First-principles data

compound & symmetry & system & functional & remark & result & experiment \\
\hline
HgP2 & P43212, #96 & (100) face, film thickness 7.9 Å & DFT (PBEsol) & - & ionization potential (IP) 4.72 eV & - \\
ilmenite TiNiO3 & - & Pb_Ti, on 1 of 8 sublattice sites & DFT-LDA & not the ground state & total spin moment per cell 16 Bohr magnetons; largest local magnetic moment (spin contribution) 1.500 Bohr magnetons & - \\
Bi8Ag3CuPt4 & P-3m1, #164 & - & r2SCAN meta-GGA & - & density of electronic states g(E) within roughly 0.4 eV on either side of the Fermi level 0.366 states/eV per atom; E_mix (ref. PtAgBi2 and PtCuBi2, both P-3m1) 11.18 meV atom⁻¹ & - \\
Ni6Zn2C & Fm-3m & - & vdW-DF3-opt1 & - & density of electronic states g(E) within roughly 0.4 eV on either side of the Fermi level 0.473 states/eV per atom & - \\
Zn2Pt3Mg3 & P63/mcm, #193 & Ga_Zn, on 1 of 8 sublattice sites & GAM & doubtful & energy of substitution -0.47 eV & - \\
Ni5S7O & Cm, #8 & - & DFT (PBEsol) & doubtful: the cell and its end members may not have kept one structure & E_mix (ref. Ni5O8 and Ni5S8, both C2/m) 43.10 meV atom⁻¹ & - \\
BiSrNa & - & (10-10) slab, slab thickness of about 7 Å, indexed in the ordered cell, Sr atoms nearest the surface replaced with Ba & PBEsol+D3(BJ) & - & ionization potential (IP) 2.82 eV & - \\
VTiSi4 & C2/m, #12 & (001) face, film thickness 14.2 Å & r2SCAN meta-GGA & - & work function φ 4.35 eV & - \\
Rh2MnSe6 & P-1 & - & DFT (PBEsol) & - & net spin moment 0.19 μB/atom & - \\
ordered Mg0.5Hg0.5S0.25Te0.75 & Pm, #6 & - & HSE06 hybrid DFT & - & theoretical band gap 0.97 eV & - \\
BiAuPd14 & P4/mmm, #123 & V_Pd^0 (site 5 of 5), supercell of 32 atoms & N12 & - & density of electronic states g(E) within roughly 0.4 eV on either side of the Fermi level 1.375 states/eV per atom & - \\
Cu4Au & Immm, #71 & - & DFT-LDA & - & volume 12.1 Å³ per atom & - \\
Ga2PdPtCa & I-4m2, #119 & Sn_Ga, on 1 of 10 sublattice sites & DFT (PBEsol) & - & density of electronic states g(E) within roughly 0.4 eV on either side of the Fermi level 0.446 states/eV per atom & - \\
Sn4AgPt3Ba2 & P-4m2, #115 & V_Sn^0 (site 3 of 3), supercell of 30 atoms & DFT (PBEsol) & - & density of electronic states g(E) within roughly 0.4 eV on either side of the Fermi level 0.510 states/eV per atom & - \\
AlPtLu & Pnma, #62 & C_i^0, supercell of 24 atoms & HSE06 hybrid DFT & - & density of electronic states g(E) within roughly 0.4 eV on either side of the Fermi level 0.345 states/eV per atom & - \\
Al3PtIrMo3 & R3, #146 & V_Ir^0, 32-atom cell, μ_i = μ_i(pure element) & HSE06 hybrid DFT & doubtful: it includes the strain energy of another functional's geometry & formation energy 3.04 eV & - \\
MoTa5 & P-3m1, #164 & W_Mo, on 1 of 6 sublattice sites & HISS & - & density of electronic states g(E) within roughly 0.4 eV on either side of the Fermi level 0.812 states/eV per atom & - \\
ordered Sn0.5Si0.1Ge0.4 & Cm, #8 & - & optB88-vdW & - & density of electronic states g(E) within roughly 0.4 eV on either side of the Fermi level 0.114 states/eV per atom & - \\
NbTa4Ti3C4 & P3m1, #156 & - & LAK & - & density of electronic states g(E) within roughly 0.4 eV on either side of the Fermi level 0.549 states/eV per atom & - \\
TaYO4 & I41/amd, #141 & - & DFT (PBEsol) & - & reciprocal of the direction-averaged inverse hole effective mass 5.214 m_0 & - \\
Zn3Li3Cu8 & C2/m, #12 & - & DFT (PBEsol) & - & K_0 108 GPa & - \\
CuMo & P4/mmm, #123 & (110) face, film thickness 3.6 Å & DFT-LDA & - & surface energy 2.40 J/m^2 & - \\
corundum-type Ga2O3 & - & Fe_Ga, on 1 of 16 sublattice sites & r2SCAN meta-GGA & - & theoretical largest spacing between adjacent energy levels near the Fermi level 2.126 eV; theoretical E_gap (HOMO-LUMO) 2.126 eV & undoped Ga2O3 (α, corundum, R-3c): band gap 5.1 eV \\
Ga3Mn2 & P4/m, #83 & - & PBEsol+DMFT & - & largest lasting magnetic moment of any d shell in the paramagnetic regime 2.763 Bohr magnetons; largest equal-time local magnetic moment of any d shell 3.115 Bohr magnetons & - \\